Computed values

Task: estimate the r2SCAN meta-GGA result for the (100) Mn2Rb3Br7 surface in I4/mmm (7.9 Å thick layer) (remark: not the ground state).
Answer: magnetic moment 0.83 μ_B/atom

Task: estimate the HISS result for the (11-20) NiRu surface in P3m1 (5.3 Å thick layer).
Answer: magnetic moment 1.28 μ_B/atom

Task: estimate the vdW-DF-cx result for a (010) film of Ir2Pt (about 12 Å thick, with Co for the outermost Ir).
Answer: magnetic moment 0.33 μ_B/atom

Task: estimate the r2SCAN+rVV10 result for a (100) slab of calcium ferrate(IV) (CaFeO3) in Pnma (7.9 Å thick layer).
Answer: magnetic moment 0.80 μ_B/atom

Task: estimate the HSE06 hybrid DFT result for the (110) post-perovskite calcium iridate surface (6.0 Å thick layer) (remark: doubtful).
Answer: magnetic moment 0.20 μ_B/atom

Q: What does HSE06 hybrid DFT give for LiUO3 in R3c?
A: The magnetic moment is 0.20 μ_B/atom.

Task: estimate the BEEF-vdW result for the (0001) Cu6Co surface in R-3m (14.4 Å thick layer).
Answer: magnetic moment 0.22 μ_B/atom

Q: What does HISS give for the (11-20) Mn2AsSb surface in P-6m2 (7.5 Å thick layer)?
A: The magnetic moment is 2.00 μ_B/atom.

Q: What does r2SCAN meta-GGA give for the (100) Ni2PdCoFe2 surface in C2/m (7.5 Å thick layer)?
A: The magnetic moment is 1.63 μ_B/atom.

Task: estimate the HSE06 hybrid DFT result for a (110)-oriented film of CoIr2 (parent-cubic {100} orientation, thickness of about 9 Å, with replacement of the outermost cobalt by iron).
Answer: magnetic moment 0.68 μ_B/atom

Q: What does r2SCAN meta-GGA give for CrNbTaBa3O9 in P3m1?
A: The magnetic moment is 0.13 μ_B/atom.

Q: What does DFT-LDA give for Mn2Sc2CSi2 in I4/mmm?
A: The magnetic moment is 0.58 μ_B/atom.

Task: estimate the DFT (PBEsol) result for Ni5O8 in C2/m (remark: not the ground state).
Answer: magnetic moment 0.21 μ_B/atom

Task: estimate the HSE06 hybrid DFT result for the (10-10) surface of MnIr3Al2 in P-3m1 (7.3 Å film).
Answer: magnetic moment 0.75 μ_B/atom

Task: estimate the r2SCAN meta-GGA result for scheelite CrErO4.
Answer: magnetic moment 0.67 μ_B/atom

Task: estimate the DFT (PBEsol) result for the (001) FeRbS2 surface in C2/c (7.2 Å thick layer).
Answer: magnetic moment 0.58 μ_B/atom

Task: estimate the DFT-LDA result for the (110) surface of Ba2CaFeO6 in Fm-3m (11.5 Å film).
Answer: magnetic moment 0.39 μ_B/atom

Task: estimate the SOGGA result for the (100) GaRh2V surface in I4/mmm (5.9 Å thick layer).
Answer: magnetic moment 0.33 μ_B/atom

Task: estimate the DFT (PBEsol) result for a (10-10)-oriented film of Ga2Cu3Pd4 (ca. 7 Å thick, in the ordered crystal's own setting, outermost Cu sites occupied by Mn).
Answer: magnetic moment 0.51 μ_B/atom

Q: What does r2SCAN meta-GGA give for the (100) CoGdSi3 surface in I4mm (8.1 Å thick layer)?
A: The magnetic moment is 1.48 μ_B/atom.

Q: What does rVV10+SOC give for a (111) film of V (about 8 Å thick, with Ti for the outermost V)?
A: The magnetic moment is 0.16 μ_B/atom.

Q: What does HSE06 hybrid DFT give for the (110) Cu2CoRu surface in P4/mmm (7.1 Å thick layer)?
A: The magnetic moment is 1.01 μ_B/atom.

Q: What does r2SCAN+D3(BJ) give for the (101) CuCsF3 surface in P4/mbm (6.7 Å thick layer)?
A: The magnetic moment is 0.20 μ_B/atom.

Q: What does DFT-LDA give for the (100) surface of Li2TlMnBr6 in P-1 (20.8 Å film)?
A: The magnetic moment is 0.40 μ_B/atom.